Simulation summary

## Hf2CoNi6 (0 0 1) in C2/m, 5.9 Å thin film
optPBE-vdW results
work function: 5.01 eV

## CuTiGe (11-20) in P63mc, 4.1 Å thin film
HSE results
remark: doubtful: it includes the strain energy of another functional's geometry
surface energy: 1.45 J/m2

## HfSTe in P3m1, sheet, 1 layer
rVV10 results
density of states within about 0.2 eV of the Fermi level: 0.242 states/eV per atom

## Rb3LaCl6 in R-3, neutral Rb vacancy (V_Rb) (site 2 of 2), pure-element reservoirs, 30-atom supercell
GGA-PBEsol results
formation energy: 5.33 eV

## IrPt3 in Pm-3m, substitutional Rh impurity at the Ir site (Rh_Ir), 1 in every 8 substituted
DFT-LDA results
density of states within about 0.4 eV of the Fermi level: 1.451 states/eV per atom

## ZrAuGa (0 1 0) in Pnma, 8.0 Å thin film
GGA-PBEsol results
work function: 4.35 eV

## GaAl6PAs6 in R3m, neutral As antisite on the Al site (As_Al) (site 3 of 6), 42 atoms/cell
DD-PBE0 results
remark: doubtful
calculated widest gap near the Fermi level: 0.817 eV

## LaRhGa in P4/nmm, substitutional Ge impurity at the Ga site (Ge_Ga), 1 in every 8 substituted
r2SCAN+rVV10+SOC results
density of states within about 0.4 eV of the Fermi level: 0.645 states/eV per atom

## CsCl2 in I4/mmm, neutral Cl vacancy (6-fold site), 30-atom cell, Cl-rich
GGA-PBEsol results
formation energy: 1.20 eV

## Nb2Cr3Si in P63/mmc, substitutional As impurity at the Si site (As_Si), 1 in every 6 substituted
r²SCAN results
lattice constant a: 4.837 Å
lattice constant c: 8.129 Å
mean distance from the doped site to its 6 nearest neighbours: 2.511 Å
change in volume per atom: 0.332 %

## Mg2ZrRh in P4mm, neutral Mg vacancy (V_Mg) (12-fold site), pure-element reservoirs, 32-atom supercell
PET-OMat-S (machine-learned potential) results
formation energy: 1.23 eV

## LuLaO2 in R-3m, neutral La vacancy (V_La), 28 atoms/cell
GGA-PBEsol results
density of states within about 0.4 eV of the Fermi level: 0.304 states/eV per atom